Calculated properties

Crystal  Space group  Method  L*  CIELAB a* (+ red, − green)  b* (CIELAB color)  C* value in CIELAB color space
CaSc5Pt6  Cmmm  r²SCAN  79  -5  25  26